Calculated properties

| Formula | Space group | System | Theory | Remark | Surface energy [J/m^2] |
|---|---|---|---|---|---|
| Ag16HgZn7Si8Se32 | I-4 | (101) surface | r2SCAN | - | 0.30 |
| MoCr$_7$ | R$\bar{3}$m, no. 166 | (01$\bar{1}$5)-oriented surface, treated as non-magnetic | r2SCAN | - | 3.63 |
| BaAl4S7 | Pmn21 | (011) surface | r2SCAN | may be polar | 0.63 |
| ordered InTe$_{0.5}$Se$_{0.5}$ | R3m, no. 160 | (01$\bar{1}$5)-oriented surface | r2SCAN | may be polar | 0.39 |
| Lu$_{16}$O$_{15}$Se$_8$S | Cm, no. 8 | (12$\bar{1}$)-oriented surface | r2SCAN | - | 0.70 |
| rocksalt HoP | - | (100)-oriented surface | r2SCAN+rVV10 | - | 1.02 |
| Sr$_8$Al$_7$ | P2$_1$3, no. 198 | (111)-oriented surface | r2SCAN | - | 0.65 |
| Fe$_3$GaAl$_2$ | P6$_3$/mmc, no. 194 | (10$\bar{1}$0)-oriented surface | r2SCAN | - | 1.76 |